Calculated properties

| Compound | Symmetry | System | Theory | Remark | Highest zone-center phonon frequency [cm⁻¹] |
|---|---|---|---|---|---|
| LaAuO2 | R-3m | +1.5% biaxial strain in the (0001) plane | N12 | without LO-TO splitting | 620 |
| Au<sub>3</sub>Al | Imm2 | - | EAM (force field) | doubtful: it relaxed to a cell whose proportions differ from the given one's by over 8%; without LO-TO splitting | 224 |
| Mn<sub>3</sub>Si | P6<sub>3</sub>/mmc | - | r²SCAN | not the ground state; doubtful; without LO-TO splitting | 318 |
| Zr<sub>8</sub>Pd | I4/mmm | - | PET-MAD-S 1.6 (machine-learned potential) | without LO-TO splitting | 178 |
| Heusler FeCo<sub>2</sub>Ge | Fm-3m | - | r²SCAN | without LO-TO splitting | 252 |
| FrAu<sub>2</sub>CuTe<sub>2</sub> | C2/m | - | r²SCAN | without LO-TO splitting | 252 |
| Cs<sub>2</sub>NaSbBr<sub>6</sub> | Fm-3m | - | PBEsol | without LO-TO splitting | 172 |
| Co<sub>4</sub>PtAl<sub>5</sub> | P4/mmm | +2.25% shear strain between [110] and [001] | MACE-MPA-0 (machine-learned potential) | without LO-TO splitting | 364 |